Calculated properties

| formula | case | functional | formation energy with the defects far apart and fully ionised [eV] |
|---|---|---|---|
| rocksalt sodium bromide | Schottky defect pair | r2SCAN | 2.01 |